First-principles data

hexagonal francium tin arsenide (FrSnAs) in P63mc by r²SCAN+rVV10 => mean electron effective mass 0.21 electron masses
Ca3CdSe4 in P4/mmm by r²SCAN+rVV10 => mean electron effective mass 0.25 electron masses